Computed values

Formula & Symmetry & Case & Method & log₁₀ D*(O) (value or upper bound, 1200 K, 2% O vacancies, uMLIP MD) [cm²/s] & log₁₀ of the MD-simulated 1200 K O ionic conductivity σ (O vacancy fraction 2%, universal MLIP, may be an upper limit) [S/cm] & Arrhenius barrier E$_{act}$ for O diffusion at a vacancy fraction of 2% on O sites, by MD with a universal ML force field [eV] \\
\hline
triclinic Bi$_{24}$O$_{37}$ & P1 & element: O, temperature: 1200, vacancies: 2 & PET-MAD, by classical dynamics & -4.88 & 0.60 & 0.40 \\